Simulation summary

cubic V12SnGeSi2 in Fm-3 was studied in DFT-r2SCAN (remark: doubtful: it includes the strain energy of another functional's geometry), where its enthalpy of mixing ΔH_mix from the Pm-3 end members V6GeSi and V6SnSi equals -4.533 meV atom⁻¹.